Calculated properties

cubic AlTa₄Se₈ [No. 216] by DFT (r2SCAN) → wavelength (dip in reflectance) 450 nm, reflectance (dip in reflectance) 28 %
Ca4Ir7As6 [Im-3m] by DFT (r2SCAN) → wavelength (dip in reflectance) 500 nm, reflectance (dip in reflectance) 41 %